{"formula": "interstitial H atom in the vicinity of the a-HfO2/a-InGa3Zn2O8 interface", "case": "amorphous InGa3Zn2O8 layer, 1.9 Å away from interface 2, bonded to 1 oxygen when the charge is +1 and to 1 indium when it is -1", "xc": "HISS", "remark": "one site in one model; shallow levels aren't counted; includes a wider rearrangement of the stack", "stable charge state across the a-InGa3Zn2O8 band gap [e]": 1}